First-principles data

crystal	symmetry	theory	result
rhombohedral Ga2 I6 Zr1	R-3, #148	r2SCAN+rVV10	layer electron affinity 4.07 eV; layer thickness between outermost nuclei 3.35 Å; layer strain when freed 0.0 %; layer spacing in the crystal 6.58 Å; shortest contact between layers 4.16 Å
rhombohedral bismuth(III) telluride (Bi2Te3)	R-3m, #166	r2SCAN+rVV10	layer electron affinity 4.33 eV; layer thickness between outermost nuclei 7.55 Å; layer strain when freed -0.5 %; layer spacing in the crystal 10.49 Å; shortest contact between layers 3.92 Å
orthorhombic F4 O1 Te1 Tl2	Cmcm, #63	r2SCAN+rVV10	layer electron affinity 1.60 eV; layer thickness between outermost nuclei 4.75 Å; layer spacing in the crystal 6.62 Å; shortest contact between layers 3.04 Å
monoclinic Cd1 Cl2 F1 Tl1	P2_1/m, #11	r2SCAN+rVV10	layer electron affinity 2.95 eV; layer thickness between outermost nuclei 4.37 Å; layer spacing in the crystal 6.49 Å; shortest contact between layers 3.42 Å
orthorhombic Cl1 O2 U1	Cmcm, #63	r2SCAN+rVV10	layer electron affinity 5.82 eV; layer thickness between outermost nuclei 7.20 Å; layer spacing in the crystal 9.39 Å; shortest contact between layers 3.61 Å
HfZr2S6	C2/m	r2SCAN+rVV10	layer electron affinity 5.24 eV; layer thickness between outermost nuclei 2.89 Å; layer strain when freed 0.0 %; layer spacing in the crystal 5.87 Å; shortest contact between layers 3.65 Å
monoclinic Ga1 Ir1 S3	P2_1/m, #11	r2SCAN+rVV10	layer electron affinity 4.44 eV; layer thickness between outermost nuclei 6.44 Å; layer spacing in the crystal 9.13 Å; shortest contact between layers 3.56 Å
BiTiAsO5	P-1	r2SCAN+rVV10	layer electron affinity 3.07 eV; layer thickness between outermost nuclei 4.76 Å; layer spacing in the crystal 6.91 Å; shortest contact between layers 2.89 Å